DFT results

InMg<sub>2</sub>Y<sub>3</sub> (P-3m1) | vdW-DF-cx | volume: 26 Å³/atom
CuPd<sub>2</sub>Sn (P4/mmm), pressurized to 6 GPa | rev-vdW-DF2 | density of states within about 0.2 eV of the Fermi level: 0.384 states/eV per atom | mean Fermi velocity: 7.042 10⁵ m/s
CNTaTi<sub>3</sub> (Amm2) | PBEsol | density of states within about 0.2 eV of the Fermi level: 0.441 states/eV per atom
FeSi<sub>2</sub>V<sub>2</sub> (P4/mbm) | r²SCAN (remark: doubtful: two programs disagree under PBEsol) | reflectance at 589 nm: 50.69 % | extinction coefficient at 589 nm: 2.887
C<sub>6</sub>H<sub>6</sub>INO (P2<sub>1</sub>), pressurized to 1.5 GPa | RS-DDH (remark: doubtful: the cell may not be fully relaxed) | calculated smallest direct gap: 5.606 eV
Al2SnTe (I-42d) | TM (remark: doubtful) | hole mass (harmonic mean over directions): 0.223 m_e
Ta<sub>2</sub>Ti<sub>5</sub> (C2/m) | PBEsol | density of states within about 0.2 eV of the Fermi level: 1.952 states/eV per atom
Hf3S4SeTe (P3m1) | PBEsol | density of states within about 0.2 eV of the Fermi level: 0.192 states/eV per atom
ZrGa2-type Al<sub>2</sub>Ti, +2.25% (100) biaxial strain, out-of-plane dimension fixed | PBEsol | density of states within about 0.2 eV of the Fermi level: 0.451 states/eV per atom | energy relative to the unstrained cell: 12.78 meV/atom | mean in-plane stress, positive in tension: 5.548 GPa
HgI (mercury(I) iodide) (I4/mmm), pressurized to 0.5 GPa | evGW@r²SCAN | calculated smallest direct gap: 3.313 eV
O (oxygen) (C2/m), pressurized to 1.5 GPa | HSE06+D3(BJ) | calculated smallest direct gap: 1.991 eV
C<sub>2</sub>N<sub>2</sub>TaTi<sub>3</sub> (R-3m), (10-10) in-plane biaxial strain of +1.5% | GFN1-xTB (tight binding) | energy relative to the unstrained cell: 5.727 meV/atom | mean in-plane stress, positive in tension: 6.344 GPa
Cd2As2O7 (P-1) | rSCAN | formation energy: -1.4 eV/atom
Co6BGe2 (P-62m) | BLYP | density of states within about 0.2 eV of the Fermi level: 1.067 states/eV per atom | spin polarisation near the Fermi level: -47.43 % | largest spin moment on one atom: 0.998 μB
La3LuCu4Sn2 (Amm2) | PET-OMat-S (machine-learned potential) | shear modulus (Hill average): 21.99 GPa | Young's modulus (Hill average): 58.91 GPa | Poisson's ratio (Hill average): 0.340 | longitudinal speed of sound in a polycrystal: 3.418 km/s | transverse speed of sound in a polycrystal: 1.685 km/s | elastic Debye temperature: 197.4 K
Mo<sub>3</sub>NbZr<sub>2</sub> (R-3m) | PBEsol (remark: without LO-TO splitting) | highest zone-center phonon: 328 cm-1
Sr2MgRhO6 (R-3) | v2-sregTM (remark: doubtful: a missing or small moment may come from starting with too little spin, or none) | calculated band gap: 0.0 eV
Ag<sub>2</sub>GeO<sub>4</sub>Pb (I222), pressurized to 12 GPa | r²SCAN | lattice constant a: 5.752 Å | lattice constant b: 5.895 Å | lattice constant c: 6.318 Å | density: 8.675 g/cm³ | mean distance to the nearest neighbour: 1.974 Å | shortest distance from Ag to its first shell of neighbours: 2.214 Å
Cs2Ge2Se5 (P21/c) | PBEsol | formation energy: -0.7 eV/atom
Cr3Si-type GeV<sub>3</sub>, +0.5% strain applied along the [110] axis | HSE06 (remark: doubtful: the cells may differ in a second way, such as a distortion that only some of them made, so their differences needn't come from the stated change) | density of states within about 0.2 eV of the Fermi level: 0.813 states/eV per atom | energy relative to the unstrained cell: -1.364 meV/atom | uniaxial stress, positive in tension: 0.362 GPa
Al<sub>2</sub>Cl<sub>2</sub>SSe (Pm) | PBEsol+D3(BJ) | hole mass (harmonic mean over directions): 0.738 m_e | shear modulus (Hill average): 15.76 GPa | Young's modulus (Hill average): 40.14 GPa | median energy of the optical transitions: 7.050 eV | Poisson's ratio (Hill average): 0.274
CuBC<sub>4</sub>N<sub>4</sub> (copper(I) tetracyanoborate) (P-43m) | HSE06 | volume: 16 Å³/atom
CaMnPd (Imma) | r²SCAN (remark: not the ground state) | magnetic moment: 1.3 μB/atom
CuAu-ordered AsGa<sub>2</sub>P (P-4m2), (001) in-plane biaxial strain of -1% | GFN1-xTB (tight binding) | energy relative to the unstrained cell: 1.433 meV/atom | mean in-plane stress, positive in tension: -1.010 GPa
Co<sub>4</sub>Fe<sub>5</sub>Si<sub>3</sub> (Imm2) | SevenNet-0 (machine-learned potential) | formation energy: -0.4 eV/atom
Ge<sub>5</sub>SeSnTe<sub>5</sub> (Pm) | GW (G₀W₀@r²SCAN) | calculated smallest direct gap: 0.658 eV
CuGaSiTe<sub>4</sub> (I-4), in the CuInSiTe<sub>4</sub> lattice | WC | calculated band gap: 0.9 eV
NZn<sub>6</sub> (P-31m) | MACE-MPA-0 (machine-learned potential) | elastic constant C11: 83.71 GPa | elastic constant C12: 74.30 GPa | elastic constant C13: 73.39 GPa | elastic constant C33: 107.6 GPa | elastic constant C44: 13.77 GPa
B<sub>4</sub>BiN<sub>2</sub>P (Cm) | PET-OMat-S (machine-learned potential) | shear modulus (Hill average): 33.18 GPa | Young's modulus (Hill average): 84.26 GPa | Poisson's ratio (Hill average): 0.270 | longitudinal speed of sound in a polycrystal: 4.722 km/s | transverse speed of sound in a polycrystal: 2.651 km/s | elastic Debye temperature: 367.2 K
Ag2CdSiSe3Te (Cm), at 0.5 GPa | r²SCAN | elastic Debye temperature: 178.9 K
GaNb (Pnma) | PET-OMat-S (machine-learned potential) | formation energy: -0.3 eV/atom
O<sub>7</sub>Ti<sub>2</sub>V<sub>2</sub> (Fd-3m), in the Al<sub>2</sub>Ti<sub>2</sub>O<sub>7</sub> lattice | HSE06 | mean distance to the nearest neighbour: 1.944 Å | mean distance from the V site to its 8 nearest neighbours: 2.188 Å